DFT results

orthorhombic RbBeTiS₃ in Cmcm
functional: HSE06
theoretical minimum direct band gap: 1.59 eV

tetragonal NbNi₂Ru in P4/mmm
functional: r2SCAN
modulus of the nickel nuclear quadrupole coupling e²Qq/h: 9.52 MHz
highest ν_NQR(Ni): 4.77 MHz
main component Vzz of the EFG tensor at Ru: -7.17 ×10²¹ V/m²
(Vxx − Vyy)/Vzz at the Ru site: 0.00
modulus of the ruthenium nuclear quadrupole coupling e²Qq/h: 79.8 MHz
highest ν_NQR(Ru): 23.9 MHz

Ca2RuGa6 in P-3m1
functional: r2SCAN
modulus of the ruthenium nuclear quadrupole coupling e²Qq/h: 16.6 MHz
highest ν_NQR(Ru): 4.97 MHz
main component Vzz of the EFG tensor at Ga: -7.38 ×10²¹ V/m²
(Vxx − Vyy)/Vzz at the Ga site: 0.01
modulus of the gallium nuclear quadrupole coupling e²Qq/h: 30.5 MHz
highest ν_NQR(Ga): 15.3 MHz

hexagonal Y₃Ir₂PtSn₃ in P-62m
functional: r2SCAN
Bader volume averaged over Y sites: 14.8 Å3
Bader volume averaged over Ir sites: 28.1 Å3
Bader volume averaged over Pt sites: 24.4 Å3
Bader volume averaged over Sn sites: 22.0 Å3

rhombohedral BaRhCuZn in R3m
functional: r2SCAN
Zn 3d orbital occupancy per atom: 10
DOS-weighted average of E − EF over occupied Zn 3d states: -7.21 eV

ZnFeGeO4 in P4122
functional: r2SCAN+U
E_form: -1.8 eV per atom

cubic V₆PdGe in Pm-3
functional: r2SCAN
theoretical VBM–CBM gap: 0.0 eV

YSc2Ir in Pnma
functional: r2SCAN
Y 4d partial density of states at the Fermi level per eV per Y atom: 0.96
Sc 3d partial density of states at the Fermi level per eV per Sc atom: 0.97
Ir 5d partial density of states at the Fermi level per eV per Ir atom: 0.18

orthorhombic MoNiGe in Pnma
functional: r2SCAN
Im ε_inter at ħω = 0.5 eV: 73
Im ε_inter at ħω = 0.75 eV: 57
Im ε_inter at ħω = 1 eV: 37
Im ε_inter at ħω = 1.25 eV: 28
Im ε_inter at ħω = 1.5 eV: 27
Im ε_inter at ħω = 2 eV: 25

VFe6Al5 in C2/m
functional: r2SCAN
remark: metallic, and in good metals electrons carry most of the heat
B/G ratio: 1.09
longitudinal elastic wave velocity (vl): 6.43 km/s
shear wave velocity: 4.14 km/s
Debye sound velocity vD: 4.54 km/s
θD: 588 K
minimum lattice thermal conductivity: 1.5 W/(m·K)

triclinic MnBO₃ in P-1
functional: HSE06
theoretical VBM–CBM gap: 1.2 eV

orthorhombic RbCuScSe₃ in Cmcm
functional: r2SCAN+rVV10
plasma frequency ωp: 2.01 eV
root-mean-square Fermi velocity: 2.53 ×10⁵ m/s
ρ0λ product: 35.2 ×10⁻¹⁶ Ω m²
minimum plasma frequency: 0.70 eV
plasma frequency along the direction where it is highest: 2.59 eV
ρλ along the most favorable axis: 20.8 ×10⁻¹⁶ Ω m²

HgInBr in P4/nmm
functional: r2SCAN+rVV10
optical dielectric constant (real part, 633 nm): 9.0
imaginary part of the dielectric function at 633 nm: 6.7

monoclinic K₂LaHoS₄ in P2/m
functional: r2SCAN+rVV10 shifted to the HSE06 gap
n∞: 2.15
high-frequency dielectric constant: 4.63
real part of the complex refractive index at 589 nm: 2.25
zero-frequency electronic birefringence Δn(0): 0.114
birefringence (λ = 589 nm): 0.143
Abbe number: 15

rhombohedral RhPt in R-3m
functional: r2SCAN
Rh 4d partial density of states at the Fermi level per eV per Rh atom: 1.77
Pt 5d partial density of states at the Fermi level per eV per Pt atom: 1.26

tetragonal La₂ScIn₃ in P4/mmm
functional: r2SCAN
Im ε_inter at ħω = 0.5 eV: 53
Im ε_inter at ħω = 0.75 eV: 42
Im ε_inter at ħω = 1 eV: 38
Im ε_inter at ħω = 1.25 eV: 37
Im ε_inter at ħω = 1.5 eV: 30
Im ε_inter at ħω = 2 eV: 20